Computed values

Task: estimate the r²SCAN+SOC result for KIrS2 (R3m).
Answer: electron effective mass 0.45 electron masses

Task: estimate the GGA-PBEsol result for Pd2Ni2AgIn5 (P3m1) (remark: without LO-TO splitting).
Answer: highest zone-center phonon 211 cm⁻¹

Task: estimate the SevenNet-0 (machine-learned potential) result for Rb5K3Th2Se8 (P1).
Answer: formation energy -1.4 eV per atom

Task: estimate the rev-vdW-DF2 result for HfZr2S3Se3 (Cm).
Answer: hole mass (harmonic mean over directions) 0.291 m_e

Q: What does DFT-LDA give for a CaCo2SiP(100) slab (I4mm) (t_film = 3.8 Å) (remark: doubtful: it includes the strain energy of another functional's geometry)?
A: The surface energy is 1.9 J/m².

Task: estimate the HSE result for a TiAl5(100) slab (Cmmm) (t_film = 7.9 Å).
Answer: work function 4.4 eV

Task: estimate the HSE result for Pb4Hf2Ti2SeO11 (P1) (far pair).
Answer: shortest distance between the two Se atoms 4.841 Å

Task: estimate the GGA-PBEsol result for phosphorus substituting for tellurium (P_Te) in Nb5Te4 (I4/m) (1/12 substitution).
Answer: substitution energy -1.0 eV

Q: What does mTASK give for an ultrathin sheet of PdTeO3 (P2_1/m) (2 monolayers)?
A: The electron affinity is 2.8 eV.

Q: What does r²SCAN give for an YZrAs(100) slab (P4/nmm) (t_film = 10.2 Å)?
A: The calculated band gap is 0.0 eV.

Q: What does optPBE-vdW give for tantalum substituting for niobium (Ta_Nb) in TiNbAl2 (P4/mmm) (1/8 substitution)?
A: The density of states within about 0.4 eV of the Fermi level is 0.636 states/eV per atom.

Task: estimate the HSE result for a (010)-oriented film of HCdOF (~11 Å thick, indexed on the ordered crystal's axes).
Answer: electron affinity 4.1 eV

Task: estimate the GGA-PBEsol result for V2MoO6 (P4_2/mnm).
Answer: volume 10 Å³ per atom

Q: What does HSE give for arsenic substituting for tellurium (As_Te) (site 4 of 4) in Cd5ZnTe6 (R3) (1/12 substitution)?
A: The calculated widest gap near the Fermi level is 1.460 eV and the calculated gap between filled and empty levels is 0.000 eV.

Q: What does HISS give for a Mn5FeCo6(010) slab (Cmmm) (t_film = 11.9 Å)?
A: The calculated band gap is 0.0 eV.

Q: What does SG4 give for a CdSbO2Cl(110) slab (P2_1/m) (t_film = 9.9 Å)?
A: The calculated band gap is 2.5 eV.